monoclinic HfO₂ [P2₁/c], scandium–fluorine defect pair (Sc_Hf–F_O), charge 0, on the O site with 3 Hf at 2.04 to 2.14 Å, atom: Hf with 6 O at 2.03 to 2.22 Å and 1 F at 2.13 Å, 2.1 Å from the defect by PBEsol ΔSCF on r2SCAN geometries (remark: such values missed their lab check, which had only other elements; the frozen core may make Hf's shifts 10 to 20% too large) → Hf 4f binding energy shift with respect to the pristine bulk 0.27 eV
amorphous SiO₂ with a monoclinic HfO₂(001) overlayer, Hf atom (bonded to 6 O at 1.92 to 2.22 Å; 4.0 Å from the defect's centre; 1.7 Å into the monoclinic HfO2 from the interface) at interstitial H (charge +1; 0.5 Å into the amorphous SiO2 from the interface) in a stack by r2SCAN ΔSCF on HSE06 geometries (remark: atoms' shifts narrowly missed their lab check; one small model of the interface; the frozen core made Hf's shifts 21% too large in test molecules) → Hf 4f XPS chemical shift from the mean line inside the monoclinic HfO₂ layer of the defect-free stack -0.01 eV
interface model of orthorhombic Hf₀.₅Zr₀.₅O₂(100) on a-SiO₂, Hf atom (bonded to 5 O at 1.99 to 2.46 Å and 2 F at 2.16 to 2.26 Å; bonded to the added F; 0.7 Å into the orthorhombic Hf0.5Zr0.5O2 from the interface) at an O vacancy with added 2 F (charge 0; 0.7 Å into the orthorhombic Hf0.5Zr0.5O2 from the interface) in a stack by r2SCAN ΔSCF on HSE06 geometries (remark: atoms' shifts narrowly missed their lab check; one small model of the interface; the alloy is an ordered stand-in; the frozen core made Hf's shifts 21% too large in test molecules) → Hf 4f chemical shift relative to the same atom in the absence of the defect 0.69 eV
HfO₂ on In₃GaZn₂O₈ (both amorphous), Hf atom (bonded to 7 O at 2.05 to 2.52 Å; 4.7 Å from the defect's centre; 0.7 Å into the amorphous HfO2 from the interface) at an O vacancy with added H (charge +3; 1.1 Å into the amorphous In3GaZn2O8 from the interface) in a stack by PBEsol ΔSCF on HSE06 geometries (remark: atoms' shifts narrowly missed their lab check; one small model of the interface; includes a wider rearrangement of the stack; atoms move off their sites; the passivant doesn't stay bonded at the defect; the frozen core made Hf's shifts 21% too large in test molecules) → Hf 4f core-electron binding energy shift (ΔCEBE), zeroed at the interior average of the amorphous HfO₂ film without the defect 0.65 eV, ΔE_init(Hf 4f) relative to the mean binding energy inside defect-free a-HfO₂ 0.71 eV, Hf 4f binding energy shift arising from final-state effects, relative to the average line inside the amorphous HfO₂ in the absence of the defect -0.06 eV